{"compound": "Zr2N2Te", "space_group": "Immm", "system": "+3% equibiaxial strain in (001)", "method": "DFT-r2SCAN", "calculated band gap Eg [eV]": 0.47}
{"compound": "L12 Pd3Ti", "method": "optPBE-vdW", "calculated band gap Eg [eV]": 0.00}
{"compound": "C6H14N4O6", "space_group": "P21/c", "method": "r2SCAN+D3(BJ)", "calculated band gap Eg [eV]": 3.55}
{"compound": "In5GaN3Sb3", "space_group": "P3m1", "method": "DFT-HSE06", "calculated band gap Eg [eV]": 0.00}
{"compound": "NiPtFe4", "space_group": "Cmmm", "system": "+0.8% equibiaxial strain in (001)", "method": "DFT-PBEsol", "calculated band gap Eg [eV]": 0.00}
{"compound": "MoSi2-type PdTi2", "space_group": "I4/mmm", "system": "sheared by +2.25% between the [100] and [001] axes", "method": "DFT-r2SCAN", "calculated band gap Eg [eV]": 0.00}
{"compound": "Al4Cr3", "space_group": "I4/mmm", "system": "-2.4% biaxial strain parallel to (001), zero out-of-plane strain", "method": "DFT-PBEsol", "calculated band gap Eg [eV]": 0.00}
{"compound": "Sc2In2AlN5", "space_group": "R3m", "system": "R3m order with 25% unlike pairs", "method": "DFT-HSE06", "calculated band gap Eg [eV]": 2.95}
{"compound": "Pb5SnS3TeSe2", "space_group": "Cm", "method": "DFT-HSE06", "calculated band gap Eg [eV]": 0.84}
{"compound": "PbCd2SiP4", "space_group": "I-42m", "method": "DFT-HSE06", "calculated band gap Eg [eV]": 0.25}
{"compound": "wolframite indium orthoniobate", "system": "+1.6% strain along the [100] axis, no transverse cell relaxation", "method": "mBJ", "calculated band gap Eg [eV]": 4.19}
{"compound": "CrSnInF6", "space_group": "P3", "method": "rVV10", "calculated band gap Eg [eV]": 2.01}